Simulation summary

Crystal	Symmetry	Case	Method	Remark	Result
Ti_Mg + V_Mg co-doped rocksalt MgO (2 and 2 per 16 f.u.)	-	lowest-energy ordering found, zero-stress cell, space group C2/m, pseudocubic lattice parameters a ≤ b ≤ c, single domain at 0 K under fixed strain	PBEsol	the same calculation in r2SCAN+rVV10 missed its lab check; r2SCAN+rVV10 misses the rise in permittivity seen in real (Be,Mg)O films	mean zero-frequency dielectric permittivity ε(0) 16.5; static ε_r (E ∥ a) 17.1; zero-frequency dielectric constant for E ∥ b 19.9; static k value in the c direction 12.7
the gas-phase ligand exchange In(CH3)3 + TiCl4 → In(CH3)2Cl + Ti(CH3)Cl3	-	-	ωB97X-D3(BJ)	-	singlet-path TS entropy at 298 K and 1 bar with respect to infinitely separated reactants -183.1 J/(mol K); ZPE contribution to the activation enthalpy ΔH‡ relative to separated reactants, singlet path 5.6 kJ mol⁻¹
amorphous In-Ga mixed oxide with a molar In-to-Ga ratio of 1:2	-	O atom (bonded to 2 In and 1 Ga at 1.84 to 2.13 Å) (the higher in coupling of 2 such), pristine structure from quench run 8	HSE06 on r2SCAN geometries	such values missed their lab check; a learned potential made the glass	C_Q(¹⁷O) 6.39 MHz
initially bare Pd(111), after adsorbing 30.5 F per nm²	-	reaction HF(g) → F(surface) + 1/2 H2(g), 0.79 nm² cell	rev-vdW-DF2//r2SCAN+rVV10	r2SCAN+rVV10 missed its lab check; a rebuilt layer, which a real surface needn't reach; its electronic state is in doubt; r2SCAN+rVV10's magnetism here may be an artefact	mean energy change of the reaction on going from zero to this coverage 0.88 eV
the reaction NH3* → NH2* + H* on Mo(110) precovered with 3.6 PF3 per nm²	-	1.12 nm² cell	optB88-vdW//rev-vdW-DF2	not checked against measurements	ΔE_r (each adsorbed species calculated separately) -0.61 eV
amorphous In-Ga mixed oxide with a molar In-to-Ga ratio of 3:1	-	In atom (bonded to 6 O and 1 H; to 6 O without the defect; 1.93 Å from the defect) at interstitial H (charge -1; as H on metal; nearest metals In at 1.8 Å, In at 1.9 Å, In at 2.9 Å, In at 3.2 Å and In at 3.3 Å)	r2SCAN	such values missed their lab check, which had only other elements; a learned potential made the glass; usually not the lowest form at this charge	indium-115 quadrupolar coupling C_Q 63 MHz; asymmetry parameter η of the electric field gradient tensor 0.25
dissociation of adsorbed CH3OH into adsorbed CH2OH and H on Ir(111) at an EtCp precoverage of 1.9 nm⁻²	-	periodic surface cell of 1.61 square nanometres	harmonic transition-state theory on RPBE//rev-vdW-DF2	the reactant is unbound in this method, so this means little	log10(k_f/s⁻¹) at 200 °C 4.2; log10(k_f/s⁻¹) at 300 °C 5.5; log10(k_f/s⁻¹) at 400 °C 6.5
4H-silicon carbide	P63mc	defect pair of a C antisite on the Si site and Si-site Ga, lowest formation energy configuration for each q	r2SCAN	not checked against measurements	V_rel (q = 0) -5.7 Å³; dE_f/dε for biaxial strain in the (001) plane, tension positive, q = 0 181 meV/%; minimum ∂E_form/∂ε over orientations, uniaxial tension along [100] with lateral relaxation, charge state 0 26 meV/%; rate of change of the formation energy with uniaxial-stress tensile strain along [100], q = 0, highest value over orientations 96 meV/%
alpha-aluminum oxide	R-3c	defect pair of Al-site Ca and interstitial Cu, charge +1, spin 1/2, about C1 symmetry, nucleus: O with 4 Al at 1.89 to 2.09 Å and 1 Cu at 2.03 Å, 2.03 Å from the atom with the most spin	r2SCAN on HSE06 geometries	in a test radical the isotropic part was over 25% off the all-electron value	¹⁷O Fermi contact term -12.1 MHz; ¹⁷O anisotropic HFCC A_aniso (A∥ = A_iso + 2A_aniso) -7.08 MHz
aniline adsorbed on bare InAs(110)	-	coverage 0.64 per nm², intact	RPBE-D3//r2SCAN+rVV10	the same calculation in r2SCAN+rVV10 missed its lab check	adsorption energy E_ads (negative = exothermic) -0.99 eV
Si(111) terminated with one Cl per outermost Si atom	-	etch step (*Si)3SiCl + H2O(g) + H2O(g) → (*Si)3Si(OH) + HCl(g) + H2O(g) (H2O replacing Cl, with a second H2O as the proton's relay), in-plane supercell area: 1.15 nm2	HSE06-D3(BJ)//r2SCAN+rVV10	r2SCAN+rVV10 missed its lab check on barriers	energy of the TS referenced to the separated reactants 0.57 eV
reaction Rh(cod)(Cp)* + O* → Rh(Cp)* + cyclo[CH(O)CH2CH2CHCHCH2CH2CH]* on Rh(211) precovered with 7.9 O per nm²	-	1.78 nm² cell, cod: 1,5-cyclooctadiene	rev-vdW-DF2	the barrier may be too high, as the path starts above the reactants' lowest state; the layer rearranges into a higher form than its reference, and a lower one may exist; the barrier may be too low, as DFT didn't follow the whole path; DFT didn't follow the whole path	Rh-C bond length in the transition state (breaking bond) 2.18 Å; transition-state C–O distance for the bond being formed 2.20 Å; abs(ν_imag) at the TS, rigid slab 247 1/cm; total net Bader charge of the adsorbed species in the TS geometry 0.38 e; zero-point energy correction to the forward activation energy 0.04 eV